DFT results

When NaCl-type cesium bromide is calculated with HSE06 hybrid DFT, the calculated band gap is 5.5 eV. When CsBr (Pm-3m) is measured, the band gap is 7.18 eV.
We ran DFT (PBEsol) on MnP-type palladium monosilicide(0 1 0) surface (3.5 Å thick layer) and found that its mean distance to the nearest neighbour is 2.328 Å, its distance between the film's outermost nuclei is 1.456 Å and its shortest distance between two atoms is 2.328 Å.
We ran HSE06 hybrid DFT on a neutral N vacancy (site 2 of 2) in As1 Ga2 N1 (space group P3m1) (32-atom simulation cell) and found that its calculated gap between filled and empty levels is 0.000 eV.
We ran DFT-LDA on the (100) surface of CsNa3O2 (space group C2/m) (20.1 Å film) and found that its electron affinity is 1.4 eV.
When a two-dimensional crystal of 1T-tin(IV) selenide (space group P3̄m1) (1-layer) is calculated with PBE+D3(BJ), the electron affinity is 5.2 eV. Measurements on SnSe2 (P-3m1) find an electron affinity of 5.18 eV (n-type).
We ran mBJ on SnSi4C5 (space group P3m1) and found that its calculated widest gap near the Fermi level is 1.365 eV and its calculated gap between filled and empty levels is 1.365 eV.
When ordered InTe₀.₅Se₀.₂₅S₀.₂₅ (space group Pm) is calculated with PBE+D3(BJ), the calculated smallest direct gap is 0.306 eV.
When CoNi2Si6 (space group Immm) is calculated with r2SCAN meta-GGA, the formation energy is -0.4 eV per atom.